Within PBEsol on HSE06 geometries, a nitrogen-on-oxygen substitution complexed with a nitrogen-on-oxygen substitution in baddeleyite-type hafnium dioxide (charge +1, spin 1/2, on the O site with 3 Hf at a mean 2.08 Å and the O site with 3 Hf at a mean 2.08 Å, about C1 symmetry, nucleus: Hf with 6 O at 2.05 to 2.25 Å and 1 N at 2.19 Å, 2.19 Å from the atom with the most spin) (remark: the isotropic part lacks core polarization) is found to have an isotropic ¹⁷⁷Hf hyperfine coupling a of -7.04 MHz and an axial ¹⁷⁷Hf hyperfine coupling b (A∥ = a + 2b) of 0.79 MHz.